| formula | case | functional | remark | result |
|---|---|---|---|---|
| Si(100)-(2×1) with every dimer capped by one NH2 and one H, the NH2 groups aligned on one side of the row | F atom (in CHF2; bonded to C; accepting an H bond from N; one of 2 alike) of reacted CF2 (turned into CHF2 (with H from the slab, on N)), adsorbate coverage of 0.85 per nm² | HSE06 ΔSCF on r2SCAN+rVV10 geometries | other products may be lower | F 1s binding energy (referenced to the vacuum level of the adsorbate-free surface, calibrated to one measured line) 691.03 eV |
| fluorinated monoclinic HfO2(001), with 7.6 bridging F per nm² | F atom (bonded to C; one of 2 alike) of intact adsorbed CHF3, coverage 0.95 per nm² | PBEsol ΔSCF on r2SCAN+rVV10 geometries | its lab check passed, but had no case like this; one of several forms of this termination; the surface is metastable, as it has a lower form | F 1s binding energy (referenced to the vacuum level of the adsorbate-free surface, calibrated to one measured line) 694.22 eV |
| H-terminated Ge(100)-(2×1) (one H per dimer atom) | F atom (in F2N; bonded to N; one of 2 alike) of reacted NF3 (split into F2N (on Ge) and F (on Ge)), adsorbate coverage of 0.78 per nm² | PBEsol ΔSCF on r2SCAN+rVV10 geometries | other products may be lower; less sure, as electrons probably drifted into a level that the hole pulls down | F 1s binding energy (referenced to the vacuum level of the adsorbate-free surface, calibrated to one measured line) 690.42 eV |
| AlN(0001) with 75% F coverage relative to the top-layer Al sites | surface F atom (bonded to Al, and to Ga of the adsorbate; 0.1 Å below the adsorbate-free surface's top heavy atom) beside intact adsorbed GaMe3, adsorbate coverage of 1.00 per nm² | PBEsol ΔSCF on r2SCAN+rVV10 geometries | its lab check passed, but had no case like this; the slab has an unscreened polarization field; the slab's own field lowers the top's lines by roughly 0.55 eV against the substrate's; at best metastable, as a reacted form is lower; a bond of the surface opens | F 1s binding energy (referenced to the vacuum level of the adsorbate-free surface, calibrated to one measured line) 692.10 eV |
| Si0.5Ge0.5(100) surface with OH bound to the Si atom and H to the Ge atom of each dimer, on alternating sides of the row | F atom (bonded to Si of the surface; F-surface Si 1.65 Å) of reacted SF6 (split into F4S (with no bond to the surface) and 2 × F (on Si)), adsorbate coverage of 0.82 per nm² | r2SCAN ΔSCF on r2SCAN+rVV10 geometries | its lab check passed, but had no case like this; one random arrangement of the alloy; other products may be lower | F 1s binding energy (referenced to the vacuum level of the adsorbate-free surface, calibrated to one measured line) 690.19 eV |
| bare Pt(111) | F atom (bonded to Pt of the surface; one of 2 alike) of reacted XeF2 (split into Xe (on Pt) and 2 × F (on Pt)), coverage 0.94 per nm² | RPBE ΔSCF on r2SCAN+rVV10 geometries | its lab check passed, but had no case like this; other products may be lower | F 1s core-level binding energy relative to E_F (calibrated against one experimental peak) 681.50 eV |
| clean Al(111) surface | F atom (bonded to Al of the surface; one of 2 alike) of reacted NF3 (split into N (on Al) and 3 × F (on Al)), adsorbate coverage of 0.91 per nm² | r2SCAN ΔSCF on r2SCAN+rVV10 geometries | its lab check passed, but had no case like this; other products may be lower | F 1s core-level binding energy relative to E_F (calibrated against one experimental peak) 684.33 eV |
| hydroxylated anatase TiO2 (001) facet with 4.7 singly coordinated OH groups per nm² | F atom (bonded to Si, and to Ti of the surface; one of 2 alike) of intact adsorbed SiF4, adsorbate coverage of 0.78 per nm² | r2SCAN ΔSCF on r2SCAN+rVV10 geometries | its lab check passed, but had no case like this; the real surface's full reconstruction is left out | F 1s binding energy (referenced to the vacuum level of the adsorbate-free surface, calibrated to one measured line) 691.68 eV |
| bare MgO(100) surface | F atom (bonded to C; F-C 1.37 Å; one of 3 alike) of intact adsorbed hexafluoroacetylacetone (enol), adsorbate coverage of 0.71 per nm² | r2SCAN ΔSCF on r2SCAN+rVV10 geometries | its lab check passed, but had no case like this; at best metastable, as a reacted form is lower; a bond of the surface opens | F 1s binding energy (referenced to the vacuum level of the adsorbate-free surface, calibrated to one measured line) 692.21 eV |
| wurtzite ZnO(10-10) face after fluorination to 11.9 F atoms per nm² | surface F atom (bonded to Zn, and to Al of the adsorbate; 0.1 Å above the adsorbate-free surface's top heavy atom) beside reacted AlCl3 (split into AlCl2 (on F and O) and Cl (on Zn)), adsorbate coverage of 0.75 per nm² | PBEsol ΔSCF on r2SCAN+rVV10 geometries | its lab check passed, but had no case like this; the surface is metastable, as it has a lower form; other products may be lower | F 1s binding energy (referenced to the vacuum level of the adsorbate-free surface, calibrated to one measured line) 692.20 eV |